1. YWO4 [Cmmm]: hybrid DFT (HSE06) largest atomic moment 0.40 μB, magnetisation 0.00 T, lead of parallel spins over the best other order -2 meV per magnetic atom
2. GdCu<sub>18</sub>In<sub>9</sub>Ga<sub>8</sub>O<sub>36</sub> [P-3m1]: r2SCAN, without spin-orbit coupling, averaged at 300 K, over all directions mean hole mass 4.87 mₑ
3. ScInAl<sub>2</sub>O<sub>6</sub> [P2<sub>1</sub>/m]: DFT (r2SCAN) shear modulus 79 GPa, Young's modulus 204 GPa
4. ReMnB4 [Pmma], (011) surface: DFT (r2SCAN) work function 4.65 eV
5. ZnAs<sub>2</sub>O<sub>4</sub> [P4<sub>2</sub>/mbc]: hybrid DFT (HSE06) theoretical least direct gap 4.26 eV, theoretical band gap with spin-orbit coupling 4.18 eV, density 4.56 g/cm³, energy above competing phases 45 meV/atom; vs measured: ZnAs2O4 (leiteite, P21/c): density 4.62 g/cm³ (single crystal)
6. TiMoTe<sub>4</sub> [C2/m]: r2SCAN+D4 bulk modulus 29 GPa
7. Ca<sub>6</sub>Sc<sub>15</sub>Th<sub>2</sub>HfO<sub>32</sub> [Pm], point defect V<sub>O</sub><sup>0</sup>, at the O-rich extreme: DFT (r2SCAN) defect formation energy 6.33 eV
8. BeSnN<sub>2</sub> [Pna2<sub>1</sub>]: r2SCAN+rVV10 shear modulus 104 GPa, Young's modulus 259 GPa
9. Mn2Fe7Si3 [P-3m1], (10-11) surface: DFT (r2SCAN) work function 4.04 eV
10. Ba<sub>3</sub>LaZr<sub>4</sub>Sb<sub>4</sub> [P4/nmm]: DFT (r2SCAN) density 5.95 g/cm³, energy above competing phases 142 meV/atom, cohesive energy 4.45 eV/atom, states at Fermi level 0.49 per eV per atom
11. La<sub>3</sub>SnC [Pnma]: DFT (r2SCAN) (remark: the magnetic order is undecided) net moment 0.11 μB/atom
12. Zr<sub>3</sub>WRe<sub>5</sub>(11-20) surface [R-3]: DFT (r2SCAN) surface energy 2.88 J/m2
13. Al2Mo3O12 [R-3c]: DFT (r2SCAN) electronic permittivity by r2SCAN 2.90
14. Sc₂₈NaAs₂₄Te₈ [P-3m1]: r2SCAN+rVV10 density 4.93 g/cm³, energy above competing phases 36 meV/atom, cohesive energy 4.99 eV/atom, states at Fermi level 0.18 per eV per atom
15. Sr<sub>15</sub>SnW<sub>8</sub>O<sub>40</sub> [P1]: DFT (r2SCAN) shear modulus 46 GPa, Young's modulus 117 GPa
16. HfMn<sub>2</sub>Pt<sub>3</sub>Sb<sub>3</sub> [Imm2]: DFT (r2SCAN) largest atomic moment 4.27 μB, magnetisation 0.56 T, size of the spin polarisation at Fermi level 92 %, lead of parallel spins over the best other order 38 meV per magnetic atom
17. Ti<sub>22</sub>Ta<sub>2</sub>O<sub>49</sub> [Pmm2]: r2SCANh density 4.44 g/cm³, energy above competing phases 39 meV/atom
18. Hf₉ZrInGa₃C₆Sb [P3m1, #156]: DFT (r2SCAN) shear modulus 87 GPa, Young's modulus 217 GPa
19. (C<sub>3</sub>AsN<sub>3</sub>BrF<sub>7</sub>)(C<sub>3</sub>AsN<sub>3</sub>F<sub>8</sub>)<sub>3</sub> [P1]: HSE06+D3 theoretical least direct gap 5.19 eV, theoretical band gap with spin-orbit coupling 5.09 eV, density 2.55 g/cm³, energy above competing phases 144 meV/atom
20. Ba<sub>8</sub>Ca<sub>2</sub>V<sub>6</sub>O<sub>25</sub>(11-22) surface [P3]: DFT (r2SCAN) surface energy 0.67 J/m2
21. CaAu<sub>2</sub>AsTe [P3m1]: DFT (r2SCAN) bulk modulus 60 GPa
22. Fe<sub>2</sub>VSi [P4<sub>2</sub>/mmc], point defect Va<sub>Fe</sub><sup>0</sup>: DFT (r2SCAN) change of the net moment by a vacancy -3.14 μB
23. LiCo<sub>2</sub>Al [I4/mmm]: DFT (r2SCAN) bulk modulus 119 GPa
24. Li<sub>47</sub>TcO<sub>23</sub>N [Pm]: PBE0 density 2.35 g/cm³, energy above competing phases 172 meV/atom